Calculated properties

* Mn1 W1 (Cmm2, no. 35), (010) slab, 4.2 Å thick layer: PBE net magnetic moment μ 0.78 μB per atom
* Ag1 Co1 (R-3m, no. 166), (10-10) slab, 5.4 Å thick layer: BLYP net magnetic moment μ 0.87 μB per atom
* Fe1 Mo1 Si2 (P21, no. 4), (100) slab, 9.3 Å thick layer: PBE net magnetic moment μ 0.28 μB per atom
* Ni (Fm-3m, no. 225), (001) slab, 3.5 Å thick layer: PBE net magnetic moment μ 0.70 μB per atom